{"compound": "TiPt₅", "system": "(100) surface slab, about 10 Å thick, with cobalt in place of the outermost platinum", "method": "DFT-PBEsol", "remark": "doubtful", "density of states within about 0.2 eV of the Fermi level [states/eV per atom]": 1.143, "spin polarisation near the Fermi level [%]": -57.83, "largest spin moment on one atom [μB]": 1.770}
{"compound": "Ca₂Zn₃Ge(110)", "space_group": "Pmc2₁", "system": "11.4 Å slab", "method": "DFT-HSE06", "work function [eV]": 4.28}
{"compound": "BaHfSe₃", "space_group": "Cmcm", "method": "MACE-MPA-0 (machine-learned potential)", "energy of formation [eV per atom]": -1.57}
{"compound": "GdYCuO₄", "space_group": "Cmcm", "method": "DFT-PBEsol", "calculated band gap [eV]": 0.00}
{"compound": "CdHgZnTe₃", "space_group": "P3m1", "system": "neutral Zn_Hg (site 1 of 2), 36-atom simulation cell, with respect to the elemental phases", "method": "PET-MAD-S 1.6 (machine-learned potential)", "defect formation energy [eV]": -0.78}
{"compound": "ZnAlPS(112̄0)", "space_group": "R3m", "system": "5.7 Å slab", "method": "DFT-PBEsol", "electron affinity [eV]": 4.58}
{"compound": "ordered Sn₀.₂Ge₀.₈Se₀.₈Te₀.₂(112̄0)", "space_group": "R3m", "system": "6.0 Å slab", "method": "DFT-r2SCAN", "calculated smallest direct gap [eV]": 1.068}
{"compound": "WMo₂Cr", "space_group": "F4̄3m", "system": "Cu_Cr, substitution level 1/8", "method": "DFT-PBEsol", "remark": "doubtful", "substitution energy [eV]": 1.16}
{"compound": "AgPb₂ClBr₄", "space_group": "C2/m", "system": "In_Pb, substitution level 1/6", "method": "SCAN+rVV10", "remark": "doubtful: it includes the strain energy of another functional's geometry", "substitution energy [eV]": 1.01}
{"compound": "MgTiIrRh", "space_group": "F-43m", "system": "neutral Mg-on-Ir antisite, 32-atom cell, from the pure elements", "method": "DFT-HSE06", "remark": "doubtful: it includes the strain energy of another functional's geometry", "defect formation energy [eV]": 2.80}
{"compound": "MgRuIn2", "space_group": "Cmcm", "method": "DFT-r2SCAN", "lattice constant a [Å]": 3.449, "lattice constant b [Å]": 10.47, "lattice constant c [Å]": 8.685, "density [g/cm³]": 7.516, "mean distance to the nearest neighbour [Å]": 2.726, "shortest distance between two atoms [Å]": 2.712}
{"compound": "ordered In₀.₅Ga₀.₅Se", "space_group": "P4/mmm", "method": "AM05", "density of states within about 0.4 eV of the Fermi level [states/eV per atom]": 0.379}
{"compound": "K₂AgAuTe₂(112̄0)", "space_group": "P6̄m2", "system": "9.4 Å slab", "method": "r²SCAN+D4+SOC", "calculated band gap [eV]": 2.11}
{"compound": "Nb₅SiAs₂", "space_group": "C2/c", "system": "neutral Hᵢ, 32-atom simulation cell, with respect to the elemental phases", "method": "DFT-PBEsol", "remark": "doubtful: it relaxed to a cell whose proportions differ from the given one's by over 8%", "defect formation energy [eV]": -0.02}
{"compound": "HfZr3Co4Zn4", "space_group": "Cm", "method": "DFT-PBEsol", "density of states within about 0.4 eV of the Fermi level [states/eV per atom]": 0.618, "energy of mixing from ZrCoZn and HfCoZn in the Cmcm structure [meV/atom]": 0.686}
{"compound": "Cs4Cl3Br", "space_group": "I4/mmm", "system": "(100) surface, 10.5 Å film", "method": "DFT-HSE06", "ionization potential [eV]": 6.37}
{"compound": "Cu₂Al₃", "space_group": "P3̄m1", "system": "Ta_Al (6-fold site), substitution level 1/27", "method": "DFT-HSE06", "density of states within about 0.4 eV of the Fermi level [states/eV per atom]": 0.262}
{"compound": "NbPd", "space_group": "C2/m", "method": "r²SCAN+SOC", "volume [Å³ per atom]": 16.4}
{"compound": "InNiO₃", "space_group": "Pnma", "method": "DFT-PBEsol", "density of states within about 0.4 eV of the Fermi level [states/eV per atom]": 0.325, "spin polarisation near the Fermi level [%]": 6.18, "largest spin moment on one atom [μB]": 0.531}
{"compound": "WPd3Cu2", "space_group": "P4/mmm", "system": "Co substituting for Cu, 1 in 8", "method": "DFT-r2SCAN", "density of states within about 0.4 eV of the Fermi level [states/eV per atom]": 0.603, "spin polarisation near the Fermi level [%]": -9.94, "net spin moment of the cell [μB]": 2.548, "largest spin moment on one atom [μB]": 2.205}
{"compound": "Nb₅W₂Mo₅", "space_group": "C2/m", "system": "neutral Vac_Mo (next to 2 Mo and 6 Nb), simulation box of 36 atoms", "method": "DFT-HSE06", "density of states within about 0.4 eV of the Fermi level [states/eV per atom]": 0.551}
{"compound": "Ti₄AuInC₂", "space_group": "P6̄m2", "method": "PET-OMat-S (machine-learned potential)", "energy of formation [eV per atom]": -0.70}
{"compound": "MgCd2S3", "system": "(10-10) film, about 10 Å thick ({211} on the underlying cubic axes), with Mn for the outermost Cd", "method": "DFT (LDA)", "net moment [μB per atom]": 0.56}
{"compound": "Ba5Sr4", "space_group": "I4/mmm", "method": "DFT-HSE06", "calculated band gap [eV]": 0.00}